Y3PdIn2 in P-3m1; r²SCAN; density of electronic states g(E) within roughly 0.2 eV on either side of the Fermi level: 0.634 states/eV per atom
ZrTa3Ge2 in Fmm2; WC; density of electronic states g(E) within roughly 0.2 eV on either side of the Fermi level: 0.579 states/eV per atom
Ta2NbWCu2 in Cmmm; r²SCAN; density of electronic states g(E) within roughly 0.2 eV on either side of the Fermi level: 0.581 states/eV per atom; polarization-averaged intraband plasma energy: 3.905 eV; bulk resistivity × MFP, directional mean: 13.64 10⁻¹⁶ Ω m²
Li2TiCrS4 in P2/m; r²SCAN; density of electronic states g(E) within roughly 0.2 eV on either side of the Fermi level: 0.324 states/eV per atom; spin polarisation in the vicinity of the Fermi level: 97.75 %; largest single-site spin moment (m_max): 3.022 μ_B
Ca2La4CoNi3 in Cm, -2% biaxial strain in the (001) plane; HSE12s; density of electronic states g(E) within roughly 0.2 eV on either side of the Fermi level: 0.731 states/eV per atom; E(ε) − E(0): 5.961 meV/atom; avg. in-plane stress (+ = tension): -1.805 GPa
Nb2V3Fe in R-3m, -3% biaxial strain in the (0001) plane; PBEsol; density of electronic states g(E) within roughly 0.2 eV on either side of the Fermi level: 0.966 states/eV per atom; E(ε) − E(0): 23.30 meV/atom; avg. in-plane stress (+ = tension): -8.891 GPa
Co2PdPt5 in I4/mmm; HISS; density of electronic states g(E) within roughly 0.2 eV on either side of the Fermi level: 0.440 states/eV per atom; spin polarisation in the vicinity of the Fermi level: -23.05 %; largest single-site spin moment (m_max): 2.575 μ_B
Hf2SiO in P6_3/mmc; BEEF-vdW; density of electronic states g(E) within roughly 0.2 eV on either side of the Fermi level: 0.303 states/eV per atom
HfZrGeN in P-6m2; HSE06; density of electronic states g(E) within roughly 0.2 eV on either side of the Fermi level: 0.349 states/eV per atom
Ir2RhAl3 in Cmmm, -1% biaxial strain in the (001) plane; r²SCAN (remark: doubtful: the average over energy may be far from the value at the Fermi level itself, and can even change the other way); density of electronic states g(E) within roughly 0.2 eV on either side of the Fermi level: 0.264 states/eV per atom
Mg4IrAuIn2 in P-6m2; PBEsol; density of electronic states g(E) within roughly 0.2 eV on either side of the Fermi level: 0.362 states/eV per atom; Hill shear modulus: 30.72 GPa; modulus of elasticity (Hill average): 81.89 GPa; single-crystal elastic constant C11: 144.4 GPa; single-crystal elastic constant C12: 97.15 GPa; single-crystal elastic constant C13: 37.13 GPa
SrGa3Al in I4mm; PBEsol; density of electronic states g(E) within roughly 0.2 eV on either side of the Fermi level: 0.223 states/eV per atom; polarization-averaged intraband plasma energy: 4.647 eV; bare in-plane plasma frequency ωp,ab: 5.341 eV; Drude plasma frequency for light polarized along c: 2.779 eV; bulk resistivity × MFP, directional mean: 21.85 10⁻¹⁶ Ω m²; ρ0λ within the basal plane: 17.02 10⁻¹⁶ Ω m²
Y2Ni2Si in Immm, on the lattice of Sc2Ni2Si; r²SCAN; density of electronic states g(E) within roughly 0.2 eV on either side of the Fermi level: 0.529 states/eV per atom; polarization-averaged intraband plasma energy: 3.929 eV; bulk resistivity × MFP, directional mean: 15.09 10⁻¹⁶ Ω m²
MgMnCo2 in P4/mmm; r²SCAN; density of electronic states g(E) within roughly 0.2 eV on either side of the Fermi level: 0.835 states/eV per atom; average band velocity magnitude at EF: 2.412 10⁵ m/s; spin polarisation in the vicinity of the Fermi level: -12.62 %; largest single-site spin moment (m_max): 2.591 μ_B
Zr2Sn in Cmmm; r2SCAN+rVV10; density of electronic states g(E) within roughly 0.2 eV on either side of the Fermi level: 0.686 states/eV per atom
Y4Sc in I4/m; optPBE-vdW; density of electronic states g(E) within roughly 0.2 eV on either side of the Fermi level: 1.651 states/eV per atom
In2B2AsSb3 in P-4m2; PBEsol; density of electronic states g(E) within roughly 0.2 eV on either side of the Fermi level: 0.124 states/eV per atom; Hill shear modulus: 28.08 GPa; modulus of elasticity (Hill average): 74.07 GPa; single-crystal elastic constant C11: 97.59 GPa; single-crystal elastic constant C12: 55.12 GPa; single-crystal elastic constant C13: 49.95 GPa
Hf2GaN in P6_3/mmc, +0.5% uniaxial strain along [1-100]; r²SCAN; density of electronic states g(E) within roughly 0.2 eV on either side of the Fermi level: 0.288 states/eV per atom; E(ε) − E(0): 0.296 meV/atom; longitudinal stress in uniaxial tension (+) or compression (−): 1.290 GPa
VOsPt2 in P4/mmm; PBEsol; density of electronic states g(E) within roughly 0.2 eV on either side of the Fermi level: 0.891 states/eV per atom; average band velocity magnitude at EF: 3.591 10⁵ m/s; spin polarisation in the vicinity of the Fermi level: 32.30 %; Hill shear modulus: 179.4 GPa; modulus of elasticity (Hill average): 452.3 GPa; single-crystal elastic constant C11: 486.6 GPa
V2GaC in P63/mmc, +3% biaxial strain in the (0001) plane; PBEsol; density of electronic states g(E) within roughly 0.2 eV on either side of the Fermi level: 0.574 states/eV per atom; E(ε) − E(0): 21.19 meV/atom; avg. in-plane stress (+ = tension): 9.344 GPa
YIr3B2 in P6/mmm; AM05; density of electronic states g(E) within roughly 0.2 eV on either side of the Fermi level: 0.320 states/eV per atom
ordered Sn0.25Ge0.75 in P3m1, -2% uniaxial strain along [11-20]; r²SCAN; density of electronic states g(E) within roughly 0.2 eV on either side of the Fermi level: 0.052 states/eV per atom; E(ε) − E(0): 3.744 meV/atom; longitudinal stress in uniaxial tension (+) or compression (−): -2.195 GPa
LiMgLaPd2 in I-4m2, +1.6% uniaxial strain along [100], other dimensions held; r2SCAN+SOC; density of electronic states g(E) within roughly 0.2 eV on either side of the Fermi level: 0.464 states/eV per atom; E(ε) − E(0): 1.535 meV/atom; longitudinal stress in uniaxial tension (+) or compression (−): 1.480 GPa
La2Cu in R-3m; PBEsol; density of electronic states g(E) within roughly 0.2 eV on either side of the Fermi level: 1.279 states/eV per atom; average band velocity magnitude at EF: 3.217 10⁵ m/s; polarization-averaged intraband plasma energy: 4.182 eV; bare in-plane plasma frequency ωp,ab: 3.867 eV; Drude plasma frequency for light polarized along c: 4.748 eV; bulk resistivity × MFP, directional mean: 11.37 10⁻¹⁶ Ω m²